Computed values

Formula	Case	Method	Remark	Wave number (harmonic) [cm⁻¹]
α-cristobalite SiO₂(101) with a single-silanol density of 4.9 nm⁻²	band of the O-H stretch of hydrogen-bonded OH bonded to Si (the higher in wavenumber of 2 such; one mode per cell) at the reacting site after the step O-H* + RuCpEt(CO)2 → O-Ru(C5H5)(CO)2* + C2H6, 1.6 nm² cell	DFT-PBEsol	such values missed their lab check in r2SCAN+rVV10; the product may have lower forms	3391